| formula | space group | method | result | measured |
|---|---|---|---|---|
| LaCrOS<sub>2</sub> | Pnma, no. 62 | DFT (r2SCAN) | main component V<sub>zz</sub> of the EFG tensor at La 9.86 ×10²¹ V/m²; asymmetry parameter η of the La EFG tensor 0.36; modulus of the lanthanum nuclear quadrupole coupling e²Qq/h 49.1 MHz; highest La NQR frequency 10.4 MHz; main component V<sub>zz</sub> of the EFG tensor at Cr -4.20 ×10²¹ V/m²; asymmetry parameter η of the Cr EFG tensor 0.26 | - |
| Rb<sub>2</sub>AgSc<sub>3</sub>F<sub>12</sub> | R-3m, no. 166 | DFT (r2SCAN) | convex hull distance ΔE<sub>hull</sub> 48 meV/atom; E<sub>coh</sub> 5.14 eV/atom; density 3.43 g cm⁻³ | - |
| NiCrO<sub>3</sub> | P-1, no. 2 | r2SCAN+U | electron effective mass m<sub>n</sub>* (density of states) 6.8 m_0; N<sub>C</sub> (300 K) 4.4e+20 cm^-3; energy offset of the next same-spin conduction band 0.02 eV; hole effective mass m<sub>p</sub>* 2.0 m_0; hole density-of-states effective mass 3.3 m_0; effective density of states in the valence band at room temperature 1.5e+20 cm^-3 | - |
| Y4SeS3 | P63/mmc | DFT (r2SCAN) | optical absorption per unit volume of a small spherical particle in water between 400 and 700 nm 54 μm²/μm³; optical absorption per unit volume of a small spherical particle in water between 700 and 1350 nm 4.7 μm²/μm³ | - |
| TiVGa<sub>2</sub> | P4/mmm, no. 123 | DFT (r2SCAN) | average partial charge on titanium by Bader partitioning 1.05 e; average partial charge on vanadium by Bader partitioning 0.51 e; average partial charge on gallium by Bader partitioning -0.78 e | - |
| ZrTi<sub>5</sub> | P-62m, no. 189 | DFT (r2SCAN) | E<sub>f</sub> 0.0 eV/atom | - |
| xenotime-type ScPO<sub>4</sub> | - | DFT (r2SCAN) | modulus of rigidity (G) 88.3 GPa; Young's modulus of elasticity 226 GPa; negative ratio of transverse to axial strain 0.28; density 3.69 g cm⁻³; modulus of hydrostatic compression 165 GPa; universal anisotropic index 1.2 | density = 3.7 g/cm³ (tetragonal) |
| Cu<sub>2</sub>AgZn<sub>3</sub> | P4/mmm, no. 123 | DFT (r2SCAN) | Im ε<sub>inter</sub> at ħω = 0.5 eV 38; Im ε<sub>inter</sub> at ħω = 0.75 eV 21; Im ε<sub>inter</sub> at ħω = 1 eV 7.5; Im ε<sub>inter</sub> at ħω = 1.25 eV 3.4; Im ε<sub>inter</sub> at ħω = 1.5 eV 1.7; Im ε<sub>inter</sub> at ħω = 2 eV 0.79 | - |